Simulation summary

With PBEsol, we obtain for Lu incorporated on the Y sublattice (LuY) in GdYPt2Bi2 [R3m] (1 in 4) a unit-cell edge length a of 4.706 Å, a unit-cell parameter c of 23.06 Å, a ⟨d⟩ from the doped site to its 4 NNs of 2.848 Å and a relative change in volume per atom of -0.465 %. With PBEsol, we obtain for ordered WGe0.5Si1.5 [Pm] a unit-cell edge length a of 4.565 Å, a b-axis length of 4.570 Å and a unit-cell parameter c of 7.915 Å. Calculations on Fe substituting for Al in AlCu [R-3m] (1 in 16) with PBE yield a unit-cell edge length a of 2.745 Å, a unit-cell parameter c of 12.49 Å, a ⟨d⟩ from the doped site to its 12 NNs of 2.651 Å and a relative change in volume per atom of -1.752 %. Calculations on Zn incorporated on the Cu sublattice (ZnCu) in TiCuAl4 [I4/mmm] (1 in 4) with PBEsol yield a unit-cell edge length a of 6.343 Å, a unit-cell parameter c of 5.496 Å, a ⟨d⟩ from the doped site to its 10 NNs of 2.683 Å and a relative change in volume per atom of 0.833 %. With PBE, we obtain for Al incorporated on the Zn sublattice (AlZn) (site 2 of 8) in ordered ZnS0.875Se0.125 [Pm] (6.25% Al) a unit-cell edge length a of 6.737 Å, a b-axis length of 3.892 Å, a unit-cell parameter c of 12.71 Å, a ⟨d⟩ from the doped site to its 4 NNs of 2.317 Å and a relative change in volume per atom of 1.425 %. Calculations on ordered Sn0.2Si0.8C [R3m] with PBEsol yield a unit-cell edge length a of 3.177 Å and a unit-cell parameter c of 39.23 Å. Calculations on Sc4AlInN6 [C2/m] with PBE yield a unit-cell edge length a of 16.31 Å, a b-axis length of 3.184 Å and a unit-cell parameter c of 5.521 Å. Calculations on InAlN2 [P3m1] with r²SCAN yield a unit-cell edge length a of 3.308 Å, a unit-cell parameter c of 5.455 Å, a ρ of 5.455 g/cc, an average distance from each atom to its closest neighbor of 1.951 Å and a mean separation ⟨d⟩ between indium and its 4 closest neighbors of 2.118 Å. Calculations on HfNbS4 [P2/m] with PBE+D3(BJ) yield a unit-cell edge length a of 5.725 Å, a b-axis length of 3.440 Å, a unit-cell parameter c of 5.995 Å, a ρ of 5.621 g/cc, an average distance from each atom to its closest neighbor of 2.485 Å and an interaxial angle β in the conventional cell of 90.16 °. With PBE, we obtain for Sn substituting for Al in ScGa2AlN4 [P3m1] (1 in 4) a unit-cell edge length a of 3.297 Å, a unit-cell parameter c of 10.67 Å, a ⟨d⟩ from the doped site to its 4 NNs of 2.121 Å and a relative change in volume per atom of 3.130 %. Calculations on Sn2Ge3Se2Te3 [Cm] with PBEsol yield a unit-cell edge length a of 21.92 Å, a b-axis length of 4.172 Å, a unit-cell parameter c of 6.006 Å, a ρ of 6.248 g/cc, an average distance from each atom to its closest neighbor of 2.767 Å and an interaxial angle β in the conventional cell of 105.4 °. With PBE+D3(BJ), we obtain for In3GaTeSe3 [P3m1] a unit-cell edge length a of 4.034 Å, a unit-cell parameter c of 16.55 Å, a ρ of 5.542 g/cc, an average distance from each atom to its closest neighbor of 2.645 Å and a mean separation ⟨d⟩ between gallium and its 4 closest neighbors of 2.573 Å. Calculations on Zn incorporated on the Ga sublattice (ZnGa) in PtGa2 [I4/mmm] (under -0.8% of biaxial strain in the (001) plane, 6.25% Zn) with PBE yield a unit-cell edge length a of 4.215 Å, a unit-cell parameter c of 6.072 Å, a ⟨d⟩ from the doped site to its 4 NNs of 2.627 Å and a relative change in volume per atom of -0.216 %. With PBEsol, we obtain for AgH (silver hydride) [P3m1] a unit-cell edge length a of 3.150 Å and a unit-cell parameter c of 5.057 Å. With PBE, we obtain for IrNiSi2 [Pmm2] a unit-cell edge length a of 2.914 Å, a b-axis length of 3.543 Å and a unit-cell parameter c of 14.93 Å. Calculations on GaNbS2Se2 [Pm] with PBE+D3(BJ) yield a unit-cell edge length a of 5.758 Å, a b-axis length of 3.481 Å, a unit-cell parameter c of 6.444 Å, a ρ of 4.958 g/cc, an average distance from each atom to its closest neighbor of 2.426 Å and an interaxial angle β in the conventional cell of 94.15 °. With PBE+D3(BJ), we obtain for Zn incorporated on the Ga sublattice (ZnGa) in ordered In0.5Ga0.5Se [R3m] (1 in 7) a unit-cell edge length a of 3.910 Å, a unit-cell parameter c of 23.89 Å, a ⟨d⟩ from the doped site to its 4 NNs of 2.523 Å and a relative change in volume per atom of -1.114 %. With rev-vdW-DF2, we obtain for a (110)-oriented slab of PbSe (lead selenide) (about 13 Å thick) a unit-cell edge length a of 4.393 Å, a b-axis length of 6.213 Å, an average distance from each atom to its closest neighbor of 2.909 Å and a distance between the outermost atomic planes of 10.77 Å. Calculations on Bi incorporated on the Ge sublattice (BiGe) in rhombohedral perovskite cesium germanium tribromide (1 in 7) with PBEsol yield a unit-cell edge length a of 7.810 Å, a unit-cell parameter c of 9.551 Å, a ⟨d⟩ from the doped site to its 6 NNs of 2.852 Å and a relative change in volume per atom of 0.989 %. Calculations on As incorporated on the S sublattice (AsS) (site 2 of 7) in Cd5Zn2S7 [R3m] (4.76% As) with PBEsol yield a unit-cell edge length a of 4.012 Å, a unit-cell parameter c of 70.11 Å, a ⟨d⟩ from the doped site to its 4 NNs of 2.567 Å and a relative change in volume per atom of 0.470 %. With PBE, we obtain for CsK5Cl6 [C2/m] a unit-cell edge length a of 15.19 Å, a b-axis length of 4.570 Å, a unit-cell parameter c of 12.99 Å and an interaxial angle β in the conventional cell of 115.1 °. With PBEsol, we obtain for CoCu4 [C2/m] a unit-cell edge length a of 8.335 Å, a b-axis length of 2.472 Å, a unit-cell parameter c of 6.168 Å, a ρ of 9.335 g/cc, an average distance from each atom to its closest neighbor of 2.472 Å and an interaxial angle β in the conventional cell of 118.8 °. Calculations on NbWS3Se [P3m1] with rev-vdW-DF2 yield a unit-cell edge length a of 3.280 Å and a unit-cell parameter c of 12.37 Å. Calculations on AuBi2 [Fm-3m] with PBE yield a unit-cell edge length a of 7.081 Å, a ρ of 11.51 g/cc, an average distance from each atom to its closest neighbor of 3.066 Å and a shortest interatomic contact of 3.066 Å.